r²SCAN run on AgAlSe2 (P42/m), (101) surface, 8.6 Å film finished: electron affinity = 3.32 eV
GGA-PBEsol run on WMoS2Te2, As substituting for S (next to 1 Mo and 2 W) in a sheet, 1 in 12 (remark: doubtful) finished: electron affinity = 4.37 eV
LDA run on Y2Ge3N4O3 (P-421m), (100) surface, 11.7 Å film finished: electron affinity = 3.57 eV
HISS run on SrAg2Te2 (C2/c), (001) surface, 6.8 Å film finished: electron affinity = 3.24 eV
GGA-PBEsol run on NiPt2Si3Ti3(010) surface (Imm2), 12.2 Å thick film finished: electron affinity = 4.17 eV
r²SCAN run on Cl2Fr4O, thin film exposing the (100) face, around 14 Å in thickness, indices relative to the ordered structure's axes finished: electron affinity = 1.35 eV
LDA run on PbSnSe2 (R3m), sheet, 1 layer (remark: doubtful) finished: electron affinity = 5.18 eV
r²SCAN run on Cd2S2Te3Zn3(11-20) surface (R3m), 6.3 Å thick film finished: electron affinity = 3.60 eV
N12-SX run on LaOPZn(100) surface (P4/nmm), 10.0 Å thick film finished: electron affinity = 2.36 eV
r²SCAN run on Cd5S3Te2 (R3m), (11-20) surface, 6.4 Å film finished: electron affinity = 3.85 eV
HSE06+D3(BJ) run on Mo3S2Se4 (Cm), 2D form, thickness of 2 layers (remark: doubtful) finished: electron affinity = 3.71 eV
AM05 run on GeSeSnTe(010) surface (R3m), 4.2 Å thick film finished: electron affinity = 3.71 eV
TASK run on I2NbSeTe (C2/m), 2D form, thickness of 2 layers finished: electron affinity = 3.53 eV
optB88-vdW run on double perovskite BiLuO6Sr2(010) surface, 11.9 Å thick film finished: electron affinity = 4.51 eV
r²SCAN run on PtSe6Sn2 (C2/m), 2D form, 1-layer-thick film finished: electron affinity = 4.68 eV
rMS-RPBEl run on BrCs2I3Sn(100) surface (Immm), 5.8 Å thick film finished: electron affinity = 2.76 eV
HSE run on K3Na2I5 (Immm), (010) surface, 6.8 Å film finished: electron affinity = 1.63 eV
HLE17 run on SSb6Te8, 2D form (remark: doubtful) finished: electron affinity = 5.54 eV
rVV10 run on WSSe (Pnma), sheet, 1 layer finished: electron affinity = 3.83 eV
HISS run on Cd3S3TeZn(11-20) surface (P3m1), 8.3 Å thick film finished: electron affinity = 3.61 eV
HSE run on Cl6HgRbTl(11-20) surface (P312), 10.2 Å thick film finished: electron affinity = 4.82 eV
HISS run on In3SbTe2 (IST) (P-3m1), (10-10) surface plane, 7.5 Å thick film (remark: doubtful: this k-mesh is coarse for a metal) finished: electron affinity = 3.86 eV
HISS+SOC run on LiPbRhZr(110) surface (F-43m), 11.5 Å thick film finished: electron affinity = 3.01 eV
LDA run on AlBiO3, thin film exposing the (100) face, around 8 Å in thickness, indices relative to the ordered structure's axes finished: electron affinity = 3.49 eV